monoclinic ordered Cd0.75Hg0.25Se0.75S0.25 [Pm, No. 6]
functional: DFT (PBE)
mixing energy relative to Cd3HgSe4 and Cd3HgS4 in the Pm structure: 0.247 meV atom⁻¹